β-gallia (C2/m), Sn-for-Ga substitution paired with a Zn-for-Ga substitution, charge 0, on the Ga site with 6 O at 1.94 to 2.07 Å
functional: DFT (r2SCAN)
remark: such values missed their lab check
initial-state O 1s core-level binding energy shift relative to the pristine crystal for an atom 1.3 Å from the defect center: 0.03 eV
initial-state O 1s core-level binding energy shift relative to the pristine crystal for an atom 1.5 Å from the defect center: 0.03 eV
initial-state O 1s core-level binding energy shift relative to the pristine crystal for an atom 2.5 Å from the defect center: -0.42 eV
initial-state ΔBE(O 1s) w.r.t. perfect crystal (one atom at r = 2.6 Å from defect center, 3rd highest value of 3 site types at this r): -0.33 eV
initial-state O 1s core-level binding energy shift relative to the pristine crystal for an atom 2.6 Å from the defect center (2nd highest value among 3 inequivalent site types at that distance): 0.26 eV
initial-state O 1s BE shift vs. pristine bulk (one atom at 2.6 Å from the defect center, highest-valued of 3 distinct environments there): 0.40 eV

monoclinic HfO2 (P21/c), In on Hf's site next to Si on Hf's site, charge -1
functional: DFT (r2SCAN)
remark: such values missed their lab check
initial-state O 1s core-level binding energy shift relative to the pristine crystal for an atom 3.0 Å from the defect center: 0.14 eV
initial-state O 1s core-level binding energy shift relative to the pristine crystal for an atom 3.1 Å from the defect center: -0.70 eV
initial-state O 1s core-level binding energy shift relative to the pristine crystal for an atom 3.3 Å from the defect center: -0.14 eV
initial-state O 1s core-level binding energy shift relative to the pristine crystal for an atom 3.6 Å from the defect center: -0.95 eV
initial-state O 1s core-level binding energy shift relative to the pristine crystal for an atom 3.8 Å from the defect center: -0.46 eV
initial-state O 1s core-level binding energy shift relative to the pristine crystal for an atom 3.9 Å from the defect center: -0.15 eV